| formula | space group | functional | remark | enthalpy of mixing ΔH_mix from the Amm2 end members Pt5Ni and Pt5Pd [meV/atom] |
|---|---|---|---|---|
| Pt10NiPd | Cm, #8 | DFT (LDA) | doubtful: it includes the strain energy of another functional's geometry | 19.16 |